Calculated properties

Task: estimate the LDA result for TaNbSe₈ [P422, No. 89] (remark: doubtful: it includes the strain energy of another functional's geometry).
Answer: formation enthalpy -0.54 eV/atom

Task: estimate the r2SCAN+rVV10 result for a sheet of InGa₂Se₂S [Cm, No. 8] (1 layer thick) (remark: doubtful: it includes the strain energy of another functional's geometry).
Answer: formation enthalpy -0.64 eV/atom